First-principles data

compound & space group & system & experiment & functional & remark & result \\
\hline
trigonal Bi$_{2}$SrO$_{6}$ & P-31m & ε_[11-20] = +1%, uniaxial & - & MS1 & - & theoretical E$_{g}$ (direct) 1.708 eV \\
hexagonal TlY$_{2}$RbSe$_{4}$ & P-6m2 & biaxially strained by +2% in the (11-20) plane & - & HSE06 hybrid DFT & - & theoretical E$_{g}$ (direct) 3.271 eV; hole conductivity effective mass (directional harmonic mean) 0.655 mₑ; strain energy E$_{s}$ 5.616 meV per atom; mean biaxial stress (tension positive) 1.506 GPa \\
rhombohedral HgB$_{2}$GeO$_{6}$ & R-3 & biaxially strained by -1.5% in the (11-20) plane & - & HSE06 hybrid DFT & - & theoretical E$_{g}$ (direct) 4.140 eV \\
monoclinic C$_{2}$H$_{6}$Zn & P2$_{1}$/c & under 1 GPa & - & r2SCAN+D3(BJ) & - & theoretical E$_{g}$ (direct) 4.909 eV \\
orthorhombic C$_{2}$N$_{2}$S$_{2}$Se & Pnma & - & - & GW (G0W0@HSE06) & - & theoretical E$_{g}$ (direct) 4.934 eV \\
cubic SnBeLi$_{2}$ & F-43m & - & - & MS0 & doubtful: the gap is so narrow that the bands may be crossed or inverted & theoretical E$_{g}$ (direct) 1.070 eV \\
SnZnSi2O6 & R3 & - & - & N12-SX & - & theoretical E$_{g}$ (direct) 4.186 eV; median optical excitation energy 10.08 eV \\
triclinic C$_{7}$H$_{9}$NO$_{2}$S & P1 & - & - & HSE06+D3(BJ) & - & theoretical E$_{g}$ (direct) 5.148 eV \\
monoclinic zirconium trisulfide & P2$_{1}$/m & +6.75% [001]/[010] shear strain & unstrained ZrS3 (ZrSe3 type, P21/m): smallest direct gap 2.57 eV (single crystal, E perpendicular to b, optical absorption) & DD-RSH-CAM & - & theoretical E$_{g}$ (direct) 2.189 eV \\
triclinic C$_{22}$H$_{12}$S$_{4}$ & P-1 & - & - & HSE06+D3(BJ) & doubtful: the cell isn't fully relaxed & theoretical E$_{g}$ (direct) 2.372 eV \\
trigonal Fe$_{2}$MgBa$_{3}$O$_{9}$ & P-3m1 & - & - & HSE06 hybrid DFT & - & theoretical E$_{g}$ (direct) 1.497 eV; maximum local spin moment 2.806 μ_B \\
rhombohedral Sc$_{4}$Se$_{3}$Te$_{3}$ & R-3m & biaxially strained by -0.75% in the (0001) plane & - & r2SCAN+D3(BJ) & - & theoretical E$_{g}$ (direct) 1.215 eV \\
triclinic C$_{9}$H$_{5}$N & P-1 & under 2 GPa & - & HSE06+D3(BJ) & - & theoretical E$_{g}$ (direct) 3.753 eV \\
triclinic C$_{22}$H$_{18}$O$_{2}$ & P-1 & under 0.5 GPa & - & DD-r2SCANH & - & theoretical E$_{g}$ (direct) 4.457 eV \\
tetragonal GeSn$_{2}$Zn$_{3}$O$_{6}$ & P4mm & under 3 GPa & - & HSE06 hybrid DFT & - & theoretical E$_{g}$ (direct) 2.461 eV \\
CsLi2Cl3 & P-4m2 & - & - & HSE06 hybrid DFT & - & theoretical E$_{g}$ (direct) 6.841 eV; arithmetic mean of the Voigt and Reuss shear moduli 10.64 GPa; Hill Young's modulus E$_{H}$ 27.38 GPa; C$_{11}$ 38.80 GPa; C$_{12}$ 9.37 GPa; C$_{13}$ 17.31 GPa \\